Computed values

MgLa2SiO6 in R-3, -3.6% biaxial strain in the (0001) plane
functional: PBEsol0
calculated VBM–CBM gap: 5.78 eV

HNiTe2 in Pmn21
functional: rev-vdW-DF2
calculated VBM–CBM gap: 0.00 eV